Computed values

RPBE predicts that Ar segregated to the coincidence interface between Mo(110) and TiN(001) (one solute atom per 0.84 nm², with TiN strained -1.9% and -4.1% to fit a 12:10 surface-cell match at 26.2° rotation) (remark: the same calculation in r2SCAN missed its lab check; an idealized interface, with no sites tried inside the TiN; the fracture surfaces are metastable) has a Rice-Wang change in the work of separation per solute atom (negative if embrittling) (solute on the Mo fracture surface) of -5.09 eV.

RPBE predicts that Ar impurity at the coincidence interface of (111)-oriented Cu and (0001)-oriented Ru (solute coverage 1 atom per 0.72 nm², 13:12 coincidence cell, 16.1° rotation, Ru strained -2.7% and -2.7%) (remark: the same calculation in r2SCAN missed its lab check; an idealized interface, with no sites tried inside the Ru; the conductor would break within itself first) has a Rice-Wang change in the work of separation per solute atom (negative if embrittling) (solute on the Cu fracture surface) of -5.29 eV.

RPBE gives MnP-type NiSi with Ru substituted on Si sites at the (101) twin boundary (Γ = 1/1.01 atoms/nm²) (remark: not checked against measurements; may depend strongly on the coverage; the fracture surfaces are metastable) a Rice-Wang change in the work of separation per solute atom (negative if embrittling) (solute at its most stable site on either fracture surface) of -0.81 eV.

PBEsol gives the C54 TiSi2(001)/3C-SiC(111) (Si-terminated) coincidence interface with Mo at a substitutional Ti site (one solute in every 0.59 nm², 3:7 surface cells coincident, 10.7° twist, SiC lattice strained by 1.6% and 1%, axes ordered from a (shortest) to c (longest)) (remark: the same calculation in r2SCAN missed its lab check; an idealized interface, with no sites tried inside the SiC) a Rice-Wang change in the work of separation per solute atom (negative if embrittling) (solute on the TiSi2 fracture surface) of 0.08 eV.

r2SCAN gives Ni at the (10-13)[1-210] symmetric tilt grain boundary of hcp Ru (Γ = 1/0.67 atoms/nm²) (remark: only its sign was checked against measurements; the host has moments that may be an artifact) a Rice-Wang change in the work of separation per solute atom (negative if embrittling) (solute left where the cleavage finds it) of -0.20 eV and a change in the work of separation per area (solute left where the cleavage finds it) of -0.05 J/m².

PBEsol predicts that Al at the Ir/β-Si3N4 coincidence phase boundary, (111) plane of Ir against (0001) plane of β-Si3N4 (one solute atom per 1.60 nm², with Si3N4 strained 3.2% and 3.2% to fit a 25:3 surface-cell match at 30° rotation) (remark: the same calculation in r2SCAN missed its lab check; an idealized interface, with no sites tried inside the Si3N4; the fracture surfaces are metastable; includes a transfer of charge that parted faces wouldn't have) has a Rice-Wang change in the work of separation per solute atom (negative if embrittling) (solute on the Si3N4 fracture surface) of 0.72 eV.

PBEsol gives an atom of titanium replacing aluminum at the coincidence interface joining the (110) face of NiAl to the (0001) face of ruthenium (solute coverage 1 atom per 0.93 nm², 8:15 coincidence cell, 30° rotation, Ru strained -0.2% and -2.2%) (remark: the same calculation in r2SCAN missed its lab check; an idealized interface, with no sites tried inside the Ru; the conductor would break within itself first) a Rice-Wang change in the work of separation per solute atom (negative if embrittling) (solute on the Ru fracture surface) of 1.84 eV.

r2SCAN gives Cr at the Σ5 (001) twist boundary in face-centred cubic Rh (Γ = 1/0.72 atoms/nm²) (remark: only its sign was checked against measurements) a Rice-Wang change in the work of separation per solute atom (negative if embrittling) (solute at its most stable site on either fracture surface) of -0.14 eV and a change in the work of separation per area (solute at its most stable site on either fracture surface) of -0.03 J/m².